Simulation summary

## Ca2Al2Te5 in P-3m1
rev-vdW-DF2 results
average electron effective mass: 0.14 m0

## HfCoAl5 in P4/mmm
r2SCAN results
unit cell dimension a: 4.077 Å
c-axis lattice parameter: 6.617 Å
density ρ: 5.623 g/cc
mean nearest-neighbor separation: 2.542 Å